Calculated properties

When GdMnAl4 (Pmma) is calculated with r²SCAN, the heat of formation is -0.36 eV/atom.

When the (125) Y2Zn3 surface (Immm) is calculated with r²SCAN, the electron work function is 3.40 eV.

When Li2HfTeO6 (R3) is calculated with r²SCAN+rVV10, the ρ is 6.58 g cm⁻³, the decomposition energy (negative if stable) is -11 meV per atom and the energy of cohesion is 5.33 eV/atom.

When LaPS (Pnma) is calculated with HSE06, the heat of formation is -1.85 eV/atom.

We ran HSE06+D3 on Cu2CdGeTe2Se2 (C2) and found that its V/N is 24.7 Å^3/atom.

When interstitial Cl in Bi3Te2S (P-3m1) is calculated with the study of a defect (r²SCAN+rVV10, against HSE06's band edges), the ΔEf of the defect at midgap under optimal growth conditions for its formation is 1.34 eV and the interstitial formation energy at mid-gap (elemental reference) is -0.39 eV.

We ran r²SCAN+U on NiAu2GeO4 (P2/m) and found that its rigidity modulus is 60 GPa and its Young's modulus E is 162 GPa.

We ran a fit to the RPA's screening (on r²SCAN's bands) on Ag2GeS3 (Cmc21) and found that its screening parameter is 1.25 Å⁻¹.